Simulation summary

Calculations on HfNCl (space group Pmmn) with r2SCAN+D4 yield a minimum eigenvalue of the hole effective-mass tensor of 0.37 m₀, an energy separation between the highest and second-highest valence bands at the VBM k-point of 1.10 eV and an average in-plane hole effective mass of 0.40 m₀.
Calculations on alpha-LiGaO2 with a calculation of effective masses (r2SCAN on HSE06's structure, without spin-orbit coupling) yield a minimum eigenvalue of the hole effective-mass tensor of 1.39 m₀, a hole effective mass in the heaviest direction of 1.66 m₀, an energy separation between the highest and second-highest valence bands at the VBM k-point of 1.03 eV, a minimum interband spacing to the next-higher band over near-edge electron states of 2.92 eV and a smallest separation ΔE_min to the next band for near-edge hole states of 0.10 eV.